- TlHgF$_3$ (No. 221), compare: mixture: DFT-PBEsol volume calculated with the PBEsol functional 18.41 Å3/atom, PBEsol formation enthalpy ΔH$_f$ at 0 K -1.488 eV/atom
- LiHg$_2$InTe$_4$ (No. 121): DFT-HSE06 calculated direct band gap 1.20 eV